DFT results

Mo7CrN8 [#156], substitutional F impurity at the N site (site 4 of 4), 12.5% F-doped by AM05 => density of electronic states g(E) within roughly 0.4 eV on either side of the Fermi level 0.464 states/eV per atom
MgCuP [#194] by r2SCAN meta-GGA => density of electronic states g(E) within roughly 0.4 eV on either side of the Fermi level 0.088 states/eV per atom
Ca2RhIn8 [#123], neutral In vacancy (site 2 of 3), cell size N_atoms = 33 by DFT (PBEsol) => density of electronic states g(E) within roughly 0.4 eV on either side of the Fermi level 0.434 states/eV per atom
RhZnSn [#216], neutral interstitial Zn, cell size N_atoms = 24 by r2SCAN meta-GGA => density of electronic states g(E) within roughly 0.4 eV on either side of the Fermi level 0.391 states/eV per atom
GeSiC [P1], Sb substituting for Ge (site 3 of 4), 1 in 8 by MS1 => density of electronic states g(E) within roughly 0.4 eV on either side of the Fermi level 0.150 states/eV per atom
Y-124 (Y124), substitutional Co impurity at the Cu site (site 1 of 2), 12.5% Co-doped by r2SCAN meta-GGA (remark: doubtful: the cells may be in different spin or electronic states, so their differences needn't come from the stated change) => density of electronic states g(E) within roughly 0.4 eV on either side of the Fermi level 0.151 states/eV per atom
Ru4Ir3RhCo2 [#5] by DFT (PBEsol) => density of electronic states g(E) within roughly 0.4 eV on either side of the Fermi level 1.086 states/eV per atom, spin polarization near EF -2.17 %, largest atomic spin magnetic moment 0.866 Bohr magnetons, ΔH_mix relative to Ru2Rh2Co (Immm) and Ru2Ir2Co (Immm) -2.93 meV/atom
CaCoSb2 [#129], substitutional Au impurity at the Co site, 1 of 8 replaced by r2SCAN+rVV10 (remark: doubtful) => density of electronic states g(E) within roughly 0.4 eV on either side of the Fermi level 0.485 states/eV per atom, total spin moment ms of the cell 8.178 Bohr magnetons
Ta2Mo3CrC6 [P3m1], neutral Ta vacancy (site 1 of 2), 48-atom cell by r2SCAN meta-GGA => density of electronic states g(E) within roughly 0.4 eV on either side of the Fermi level 0.379 states/eV per atom
TaNi [P63/mmc], Ag substituting for Ni, 1 in 18 by DFT (PBEsol) => density of electronic states g(E) within roughly 0.4 eV on either side of the Fermi level 1.067 states/eV per atom
AgCuNiSn [#11], neutral Sn vacancy, cell size N_atoms = 32 by HSE06 hybrid DFT => density of electronic states g(E) within roughly 0.4 eV on either side of the Fermi level 0.302 states/eV per atom
VMnAl2 [P4/mmm], Co substituting for Mn, 1 in 8 by r2SCAN meta-GGA (remark: doubtful) => density of electronic states g(E) within roughly 0.4 eV on either side of the Fermi level 0.528 states/eV per atom, spin polarization near EF -16.16 %, total spin moment ms of the cell 20.22 Bohr magnetons, largest atomic spin magnetic moment 2.836 Bohr magnetons
Nb6VPd [#139] by r2SCAN+SOC => density of electronic states g(E) within roughly 0.4 eV on either side of the Fermi level 0.996 states/eV per atom
Ta3NbTi2C6 [#156], substitutional Mn impurity at the Ti site (site 1 of 2), 1 of 8 replaced by AM05 => density of electronic states g(E) within roughly 0.4 eV on either side of the Fermi level 0.340 states/eV per atom, spin polarization near EF -2.44 %, total spin moment ms of the cell 1.561 Bohr magnetons, largest atomic spin magnetic moment 1.853 Bohr magnetons
Hf6C5 [R-3m], Zr substituting for Hf (site 2 of 3), 1 in 18 by HSE06 hybrid DFT => density of electronic states g(E) within roughly 0.4 eV on either side of the Fermi level 0.359 states/eV per atom
TaMo4 [#139], substitutional W impurity at the Mo site (8-fold site), 1 of 20 replaced by DFT (PBEsol) => density of electronic states g(E) within roughly 0.4 eV on either side of the Fermi level 0.483 states/eV per atom
Mo2C [Pbcn] by BLYP => density of electronic states g(E) within roughly 0.4 eV on either side of the Fermi level 0.592 states/eV per atom
CuAl5 [#123], substitutional Ga impurity at the Al site (site 1 of 3), 1 of 20 replaced by SCAN+rVV10 => density of electronic states g(E) within roughly 0.4 eV on either side of the Fermi level 0.336 states/eV per atom
Zr2Hf2S6TeSe [#8] by r2SCAN+D3(BJ) => density of electronic states g(E) within roughly 0.4 eV on either side of the Fermi level 0.144 states/eV per atom, ΔH_mix relative to ZrHfS3Se (Cm) and ZrHfS3Te (Cm) -0.472 meV/atom
GeSi12C [#160], substitutional Ga impurity at the Ge site, 1 of 4 replaced by r2SCAN meta-GGA => density of electronic states g(E) within roughly 0.4 eV on either side of the Fermi level 0.076 states/eV per atom
Cu5Se2O [#11], substitutional P impurity at the Se site, 1 of 8 replaced by DFT (PBEsol) => density of electronic states g(E) within roughly 0.4 eV on either side of the Fermi level 0.375 states/eV per atom
La6Ge3I5 [P-1] by rev-vdW-DF2 => density of electronic states g(E) within roughly 0.4 eV on either side of the Fermi level 0.256 states/eV per atom
Mg3Rh2PdIn3 [#189], neutral Mg antisite on the In site, cell size N_atoms = 27 by DFT (PBEsol) => density of electronic states g(E) within roughly 0.4 eV on either side of the Fermi level 0.443 states/eV per atom
ZrMo2SiC4 [#156] by MS-B86bl => density of electronic states g(E) within roughly 0.4 eV on either side of the Fermi level 0.361 states/eV per atom
4H-niobium diselenide, substitutional Sb impurity at the Se site (site 4 of 4), 1 of 24 replaced by DFT-LDA => density of electronic states g(E) within roughly 0.4 eV on either side of the Fermi level 0.763 states/eV per atom
Ni3AgAl4 [#123], substitutional Fe impurity at the Ni site (site 1 of 2), 1 of 12 replaced by r2SCAN+rVV10 => density of electronic states g(E) within roughly 0.4 eV on either side of the Fermi level 0.341 states/eV per atom, spin polarization near EF 1.41 %, total spin moment ms of the cell 1.677 Bohr magnetons, largest atomic spin magnetic moment 1.583 Bohr magnetons
Co3GaAl3 [#166], neutral Al antisite on the Ga site, cell size N_atoms = 28 by DFT-LDA => density of electronic states g(E) within roughly 0.4 eV on either side of the Fermi level 0.552 states/eV per atom, spin polarization near EF 5.60 %, total spin moment ms of the cell 2.616 Bohr magnetons, largest atomic spin magnetic moment 0.230 Bohr magnetons
W3MoCu2Al10 [P4/mmm], neutral C interstitial, 32-atom cell by r2SCAN+D3(BJ)-ATM+SOC => density of electronic states g(E) within roughly 0.4 eV on either side of the Fermi level 0.216 states/eV per atom
PtNiSi [P4/nmm], Ge substituting for Si, 1 in 8 by r2SCAN meta-GGA => density of electronic states g(E) within roughly 0.4 eV on either side of the Fermi level 0.170 states/eV per atom
YSc2Zn [#123] by r2SCAN meta-GGA => density of electronic states g(E) within roughly 0.4 eV on either side of the Fermi level 1.159 states/eV per atom
Co3Ag2Cu3 [Cm], neutral Co vacancy (next to 2 Ag, 4 Co and 6 Cu), 24-atom cell by DFT-LDA => density of electronic states g(E) within roughly 0.4 eV on either side of the Fermi level 1.018 states/eV per atom, spin polarization near EF -65.87 %, total spin moment ms of the cell 12.73 Bohr magnetons, largest atomic spin magnetic moment 1.596 Bohr magnetons
Mg2AuIn [#123], neutral Mg vacancy, cell size N_atoms = 32 by r2SCAN meta-GGA => density of electronic states g(E) within roughly 0.4 eV on either side of the Fermi level 0.323 states/eV per atom